- FeAlNP in P3m1, #156: DFT-HSE06 (remark: not the ground state) magnetic moment 1.17 Bohr magnetons per atom
- Mn₂FePtPd₄ in Pmm2, #25, keeping the Mn₂FePtNi₄ lattice: DFT-PBE magnetic moment 1.13 Bohr magnetons per atom
- rhombohedral BFO in R3c, #161, under biaxial strain of +2.4% in the (0001) plane: PBE+U magnetic moment 0.00 Bohr magnetons per atom [experimental value: BiFeO3 (perovskite): saturation moment per atom = 0.01 μB (in a saturating field, 5 K, weak ferromagnetism of canted antiferromagnet, epitaxial film, SQUID magnetometry)]
- ZnMnTe₂ in Pmmm, #47, under biaxial strain of +2.25% in the (010) plane: optB88-vdW magnetic moment 0.00 Bohr magnetons per atom
- CrVSe₄ in Imma, #74: DFT-HSE06 magnetic moment 0.60 Bohr magnetons per atom
- CrMnO₄ in Cmmm, #65: DFT-PBEsol magnetic moment 0.15 Bohr magnetons per atom [experimental value: Mn0.5Cr0.5O2 (alloy, orthorhombically distorted rutile, CaCl2 type, Pnnm): saturation moment per atom = 0.107 μB]
- CoAg2Cu in P-6m2, +0.5% biaxial strain in the (0001) plane: WC magnetic moment 0.45 Bohr magnetons per atom
- LaMnCrGe2 in I-4m2: DFT-PBE (remark: not the ground state) magnetic moment 0.92 Bohr magnetons per atom
- Ca₂FeO₃Cl, atomically thin sheet, under an in-plane biaxial strain of +1%: DFT-r2SCAN magnetic moment 0.68 Bohr magnetons per atom
- CoNi5O6 in P-3m1: DFT-PBEsol magnetic moment 0.08 Bohr magnetons per atom
- Ta₃Co₅C₂ in P4/mbm, #127: DFT-PBE magnetic moment 0.36 Bohr magnetons per atom
- vanadium dioxide(R): SCAN magnetic moment 0.33 Bohr magnetons per atom
- Mn2CoNiP2 in P21/m: vdW-DF-cx magnetic moment 0.84 Bohr magnetons per atom
- LiMnTaO4 in P4322: PBE+U magnetic moment 0.00 Bohr magnetons per atom
- NiO8Cl2, sheet, +0.5% biaxial strain in its plane: PBEsol+U magnetic moment 0.18 Bohr magnetons per atom
- dicobalt silicide in Fm3̄m, #225: DFT-PBE magnetic moment 0.19 Bohr magnetons per atom